First-principles data

mTASK run on trigonal yttrium lithium selenide (YLiSe2) (No. 164) finished: theoretical minimum direct band gap = 3.643 eV
PBEsol+DMFT run on tetragonal vanadium oxide (VO) (No. 129) finished: maximum dynamically screened moment of a d shell in the paramagnetic state = 0.527 Bohr magnetons, max. d-shell μ_inst = 1.795 Bohr magnetons, ratio of the quasiparticle effective mass to the band mass = 1.776
MS0 run on cubic Ti-Ta-Mo compound TiTa2Mo (No. 216) finished: cell volume per atom = 16.7 A^3/atom
r2SCAN meta-GGA run on tetragonal indium gallium phosphide (In2Ga5P7) (No. 119) finished: heat of formation = -0.46 eV/atom
r2SCAN meta-GGA run on monoclinic magnesium cadmium zinc oxide (Mg2CdZnO4) (No. 8), (001) in-plane biaxial strain of +1% finished: total energy per atom referenced to zero strain = 1.243 meV atom⁻¹, mean in-plane normal stress in the tension-positive convention = 1.540 GPa
PET-OMat-S (machine-learned potential) run on Sc2InYN4 (P2/m) finished: cell volume per atom = 12.7 A^3/atom
r2SCAN meta-GGA run on orthorhombic cobalt palladium nickel arsenide (CoPd2Ni3As3) (No. 38) finished: heat of formation = -0.24 eV/atom
r2SCAN+D3(BJ)-ATM run on rhombohedral MgCdSi2S6 (No. 146) (remark: doubtful: it includes the strain energy of another functional's geometry) finished: heat of formation = -0.87 eV/atom
HSE06 hybrid DFT run on orthorhombic Au3AsS4 (No. 31) (remark: doubtful: it relaxed to a cell whose proportions differ from the given one's by over 8%) finished: theoretical minimum direct band gap = 0.589 eV, direction-averaged hole mass mh (harmonic mean) = 0.688 mₑ
CHGNet 0.3.0 (machine-learned potential) run on tetragonal Pd8TeS (No. 81) finished: softest optical mode frequency at q = 0 (negative if unstable) = 38.09 cm^-1
vdW-DF-cx run on tetragonal cadmium zinc sulfide (CdZn2S3) (No. 119), (001) in-plane biaxial strain of +1.5% finished: total energy per atom referenced to zero strain = 1.843 meV atom⁻¹, mean in-plane normal stress in the tension-positive convention = 0.998 GPa
HISS run on tetragonal Zr-Rh-Al compound ZrRhAl5 (No. 123) finished: cell volume per atom = 16.7 A^3/atom
r2SCAN meta-GGA run on tetragonal LaNi2B2C (No. 139) (remark: without LO-TO splitting) finished: top zone-centre optical mode = 1256 cm^-1
GW (G0W0@r2SCAN) run on GaAl5PAs5 (P3m1), -1.2% biaxial strain in the (0001) plane finished: theoretical minimum direct band gap = 2.552 eV
PET-OMat-S (machine-learned potential) run on Pb3CdSnS5 (R3m) finished: B0 = 56 GPa
BEEF-vdW run on rhombohedral Mg2SSe (No. 166), ε_biax = -3% in the (0001) plane, all other strains zero finished: total energy per atom referenced to zero strain = 19.46 meV atom⁻¹, mean in-plane normal stress in the tension-positive convention = -5.671 GPa